DFT results

[r2SCAN ΔSCF] 2H-aluminum nitride, (C_N–V_N) defect complex, charge +2, atom: Al with 2 N at 1.83 Å and 1 C at 1.85 Å, 1.8 Å from the defect (remark: such values missed their lab check, which had only other elements): core-level Al 2p binding-energy shift (relative to the perfect crystal) = 0.66 eV, initial-state part of the Al 2p shift (relative to the perfect crystal) = 0.86 eV, final-state (screening) part of the Al 2p shift (relative to the perfect crystal) = -0.20 eV
[r2SCAN ΔSCF on HSE06 geometries] a-Al2O3/a-InGaZnO4 stack, Al atom (bonded to 5 O at 1.81 to 2.02 Å; 4.7 Å into the amorphous Al2O3 from the interface) in a stack (remark: atoms' shifts narrowly missed their lab check; one small model of the interface; the frozen core made Al's shifts 12% off in test molecules): core-level Al 2p binding-energy shift (relative to the mean line inside the amorphous Al2O3) = 0.44 eV
[PBEsol ΔSCF on HSE06 geometries] pseudomorphic Al0.25Ga0.75N/GaN(0001), Al atom (bonded to 3 N at 1.85 Å; 2.1 Å from the defect's centre; 1.2 Å into the Al0.25Ga0.75N from the interface at the N face (000-1) of GaN) at an N vacancy (charge +1; 0.9 Å into the GaN from the interface at the N face (000-1) of GaN) in a stack (remark: atoms' shifts narrowly missed their lab check; one small model of the interface; the alloy is an ordered stand-in; the frozen core made Al's shifts 12% off in test molecules): core-level Al 2p binding-energy shift (relative to the same atom without the defect) = 0.77 eV, initial-state part of the Al 2p shift (relative to the same atom without the defect) = 1.09 eV, final-state (screening) part of the Al 2p shift (relative to the same atom without the defect) = -0.32 eV
[r2SCAN ΔSCF] rhombohedral lanthanum aluminate in R-3c, V_O, charge 0, atom: Al with 5 O at 1.88 to 1.90 Å, 1.9 Å from the defect (remark: such values missed their lab check, which had only other elements): core-level Al 2p binding-energy shift (relative to the perfect crystal) = -0.46 eV, initial-state part of the Al 2p shift (relative to the perfect crystal) = 0.02 eV, final-state (screening) part of the Al 2p shift (relative to the perfect crystal) = -0.48 eV
[HSE06 ΔSCF] Al2O3 on (0001) GaN, Al atom (bonded to 4 O at 1.69 to 1.84 Å; 2.3 Å from the defect's centre; 1.8 Å into the amorphous Al2O3 from the interface at the Ga face (0001) of GaN) at an O vacancy (charge +2; 0.8 Å into the amorphous Al2O3 from the interface at the Ga face (0001) of GaN) in a stack (remark: atoms' shifts narrowly missed their lab check; one small model of the interface; the glass has partly ordered; includes a wider rearrangement of the stack; the frozen core made Al's shifts 12% off in test molecules): core-level Al 2p binding-energy shift (relative to the mean line inside the amorphous Al2O3 without the defect) = 0.32 eV
[HSE06 ΔSCF on HSE06+D3(BJ) geometries] amorphous Al2O3 on monolayer WSe2, Al atom (bonded to 5 O at 1.84 to 2.03 Å; 5.8 Å into the amorphous Al2O3 from the interface) in a stack (remark: atoms' shifts narrowly missed their lab check; one small model of the interface; the frozen core made Al's shifts 12% off in test molecules): core-level Al 2p binding-energy shift (relative to the mean line inside the amorphous Al2O3) = 0.45 eV
[PBEsol ΔSCF on r2SCAN geometries] wurtzite ZnO in P63mc, Al on Zn's site next to Na on Zn's site, charge 0, atom: Al with 4 O at 1.75 to 1.80 Å, part of the defect (remark: such values missed their lab check, which had only other elements): core-level Al 2p binding-energy shift (relative to Al on Zn's site at charge +1) = -0.53 eV
[HSE06 ΔSCF] cation-terminated In0.5Ga0.5As(001) capped with Al2O3, Al atom (bonded to 5 O at 1.79 to 1.96 Å; 1.8 Å into the amorphous Al2O3 from the interface) in a stack (remark: atoms' shifts narrowly missed their lab check; one small model of the interface; the alloy is an ordered stand-in; the frozen core made Al's shifts 12% off in test molecules): core-level Al 2p binding-energy shift (relative to the mean line inside the amorphous Al2O3) = -0.80 eV
[PBEsol ΔSCF on r2SCAN geometries] corundum (alumina), Ge_Al, charge +1, atom: Al with 6 O at 1.83 to 2.01 Å, 2.7 Å from the defect (remark: such values missed their lab check, which had only other elements): core-level Al 2p binding-energy shift (relative to the perfect crystal) = 0.53 eV
[r2SCAN ΔSCF] W(110)/amorphous Al2O3/W(110) with an excess of 6.2 O atoms nm⁻², Al atom (bonded to 4 O at 1.75 to 1.78 Å; 3.0 Å into the amorphous Al2O3 from the electrode's outer plane) in a stack (remark: atoms' shifts narrowly missed their lab check; one small model of the interface; the stack has a lower, rebuilt form; the shift's zero is unsure by a few tenths of an eV; the frozen core made Al's shifts 12% off in test molecules): core-level Al 2p binding-energy shift (relative to the mean line 3 to 5.5 Å from the metal in the amorphous Al2O3) = -0.05 eV
[PBEsol ΔSCF on HSE06 geometries] a-HfO2/a-Al2O3 stack, Al atom (bonded to 3 O at 1.81 to 1.86 Å and 1 Hf at 2.99 Å; 1.6 Å from the defect's centre; 0.2 Å into the amorphous HfO2 from the interface) at an O vacancy (charge -1; spin moment 1 μB; 1.7 Å into the amorphous HfO2 from the interface) in a stack (remark: atoms' shifts narrowly missed their lab check; one small model of the interface; the mean of any spin-split line; includes a wider rearrangement of the stack; the frozen core made Al's shifts 12% off in test molecules; the band offset between the layers probably has the wrong sign): core-level Al 2p binding-energy shift (relative to the mean line inside the amorphous Al2O3 without the defect) = -1.16 eV
[PBEsol ΔSCF on r2SCAN geometries] HZO (HfZrO4) in Pc, (Al_Zr–F_O) defect complex, polar orthorhombic phase, Hf and Zr in alternate (001) planes, charge 0, on the O site with 2 Zr at 2.04 to 2.16 Å and 1 Hf at 2.13 Å, atom: Al with 5 O at 1.90 to 1.98 Å and 1 F at 1.98 Å, part of the defect (remark: such values missed their lab check, which had only other elements): core-level Al 2p binding-energy shift (relative to Al on Hf's site at charge -1) = 0.33 eV
[PBEsol ΔSCF on HSE06 geometries] Al2O3 on In-terminated InP(001), Al atom (bonded to 5 O at 1.80 to 1.91 Å; 5.5 Å into the amorphous Al2O3 from the interface) in a stack (remark: atoms' shifts narrowly missed their lab check; one small model of the interface; the frozen core made Al's shifts 12% off in test molecules): core-level Al 2p binding-energy shift (relative to the mean line inside the amorphous Al2O3) = 0.00 eV, initial-state part of the Al 2p shift (relative to the mean line inside the amorphous Al2O3) = -0.05 eV, final-state (screening) part of the Al 2p shift (relative to the mean line inside the amorphous Al2O3) = 0.05 eV
[HSE06 ΔSCF on r2SCAN geometries] diamond cubic silicon, (Al_Si–Ge_Si) defect complex, charge -1, atom: Al with 3 Si at 2.41 Å and 1 Ge at 2.43 Å, part of the defect (remark: such values missed their lab check, which had only other elements; one k-point can split like atoms by about 0.3 eV): core-level Al 2p binding-energy shift (relative to Al on Si's site at charge -1) = 0.05 eV
[HSE06 ΔSCF on r2SCAN geometries] zinc-blende aluminum arsenide in F-43m, C_As, charge -1, atom: Al with 1 C at 2.01 Å and 3 As at 2.53 Å, 2.0 Å from the defect (remark: such values missed their lab check, which had only other elements): core-level Al 2p binding-energy shift (relative to the perfect crystal) = -0.27 eV
[r2SCAN ΔSCF] InGaZnO4 in P2/m, Al on Ga's site next to a vacancy of O, Ga and Zn ordered in rows, charge +2, on the O site with 1 Ga at 1.94 Å and 3 In at 2.21 to 2.23 Å, atom: Al with 4 O at 1.73 to 1.81 Å, part of the defect (remark: such values missed their lab check, which had only other elements): core-level Al 2p binding-energy shift (relative to Al on Ga's site at charge 0) = 0.36 eV, initial-state part of the Al 2p shift (relative to Al on Ga's site at charge 0) = 0.30 eV, final-state (screening) part of the Al 2p shift (relative to Al on Ga's site at charge 0) = 0.06 eV
[HSE06 ΔSCF] Al2SiO5 on (0001) GaN, Al atom (bonded to 5 O at 1.72 to 2.21 Å; 1.9 Å into the amorphous Al2SiO5 from the interface at the Ga face (0001) of GaN) in a stack (remark: atoms' shifts narrowly missed their lab check; one small model of the interface; the frozen core made Al's shifts 12% off in test molecules): core-level Al 2p binding-energy shift (relative to the mean line inside the amorphous Al2SiO5) = -0.45 eV
[HSE06 ΔSCF on HSE06+D3(BJ) geometries] amorphous Al2O3 on monolayer MoS2, Al atom (bonded to 1 F at 1.66 Å and 3 O at 1.74 to 1.81 Å; bonded to the added F; 1.9 Å into the amorphous Al2O3 from the interface) at an O dangling bond (backed by one Al) with F in place of the O (charge 0; 0.8 Å into the amorphous Al2O3 from the interface) in a stack (remark: atoms' shifts narrowly missed their lab check; one small model of the interface; the frozen core made Al's shifts 12% off in test molecules): core-level Al 2p binding-energy shift (relative to the same atom without the defect) = 0.25 eV
[PBEsol ΔSCF on HSE06 geometries] amorphous Al2O3 on amorphous InGaZn4O7, Al atom (bonded to 5 O at 1.79 to 2.07 Å; 2.0 Å from the defect's centre; 1.8 Å into the amorphous Al2O3 from the interface) at an O vacancy with added 2 H (charge +4; 0.1 Å into the amorphous InGaZn4O7 from the interface) in a stack (remark: atoms' shifts narrowly missed their lab check; one small model of the interface; includes a wider rearrangement of the stack; the passivant doesn't stay bonded at the defect; the frozen core made Al's shifts 12% off in test molecules): core-level Al 2p binding-energy shift (relative to the same atom without the defect) = 1.78 eV, initial-state part of the Al 2p shift (relative to the same atom without the defect) = 1.87 eV, final-state (screening) part of the Al 2p shift (relative to the same atom without the defect) = -0.09 eV
[PBEsol ΔSCF on HSE06 geometries] Al2O3 on (0001) Al0.25Ga0.75N, Al atom (bonded to 3 O at 1.69 to 1.72 Å; 2.1 Å from the defect's centre; 4.6 Å into the amorphous Al2O3 from the interface at the Ga face (0001) of Al0.25Ga0.75N) at an O vacancy (charge +2; 4.8 Å into the amorphous Al2O3 from the interface at the Ga face (0001) of Al0.25Ga0.75N) in a stack (remark: atoms' shifts narrowly missed their lab check; one small model of the interface; the glass has partly ordered; includes a wider rearrangement of the stack; the frozen core made Al's shifts 12% off in test molecules; includes this model's interface dipole): core-level Al 2p binding-energy shift (relative to the mean line inside the Al0.25Ga0.75N without the defect) = 2.79 eV, initial-state part of the Al 2p shift (relative to the mean line inside the Al0.25Ga0.75N without the defect) = 2.08 eV, final-state (screening) part of the Al 2p shift (relative to the mean line inside the Al0.25Ga0.75N without the defect) = 0.71 eV
[HSE06 ΔSCF] a-ZrO2/a-Al2O3 stack, Al atom (bonded to 4 O at 1.82 to 2.05 Å; 1.8 Å from the defect's centre; 0.1 Å into the amorphous Al2O3 from the interface) at an O vacancy (charge 0; 0.6 Å into the amorphous ZrO2 from the interface) in a stack (remark: atoms' shifts narrowly missed their lab check; one small model of the interface; the frozen core made Al's shifts 12% off in test molecules): core-level Al 2p binding-energy shift (relative to the mean line inside the amorphous Al2O3 without the defect) = -0.19 eV
[HSE06 ΔSCF] a-Al2O3/a-SiO2 stack, Al atom (bonded to 4 O at 1.70 to 1.85 Å; 2.9 Å from the defect's centre; 3.1 Å into the amorphous Al2O3 from the interface) at an O vacancy with added H (charge +3; 1.9 Å into the amorphous Al2O3 from the interface) in a stack (remark: atoms' shifts narrowly missed their lab check; one small model of the interface; includes a wider rearrangement of the stack; atoms move off their sites; the passivant doesn't stay bonded at the defect; the frozen core made Al's shifts 12% off in test molecules): core-level Al 2p binding-energy shift (relative to the mean line inside the amorphous Al2O3 without the defect) = 0.92 eV
[r2SCAN ΔSCF] α-quartz silica in P3221, (Al_Si–As_Si) defect complex, charge 0, atom: Al with 4 O at 1.71 to 1.81 Å, part of the defect (remark: such values missed their lab check, which had only other elements): core-level Al 2p binding-energy shift (relative to Al on Si's site at charge -1) = 1.30 eV, initial-state part of the Al 2p shift (relative to Al on Si's site at charge -1) = 1.33 eV, final-state (screening) part of the Al 2p shift (relative to Al on Si's site at charge -1) = -0.03 eV
[PBEsol ΔSCF on HSE06 geometries] o-Hf0.5Zr0.5O2(100) on a-Al2O3, Al atom (bonded to 4 O at 1.75 to 1.79 Å; 3.4 Å into the amorphous Al2O3 from the interface) in a stack (remark: atoms' shifts narrowly missed their lab check; one small model of the interface; the alloy is an ordered stand-in; the frozen core made Al's shifts 12% off in test molecules): core-level Al 2p binding-energy shift (relative to the mean line inside the amorphous Al2O3) = 0.27 eV, initial-state part of the Al 2p shift (relative to the mean line inside the amorphous Al2O3) = 0.27 eV, final-state (screening) part of the Al 2p shift (relative to the mean line inside the amorphous Al2O3) = 0.00 eV